* h-BN [P63/mmc], C on B's site next to a vacancy of B, at the measured lattice, charge 0, spin 1, about Cs symmetry, nucleus: B with 3 N at 1.40 to 1.46 Å, 1.4 Å from the atom with the most spin: HSE (remark: not fully relaxed; in a test radical the isotropic part was over 25% off the all-electron value) ¹¹B isotropic HFCC -4.38 MHz, A_dip(¹¹B) (A∥ = A_iso + 2A_dip) 3.44 MHz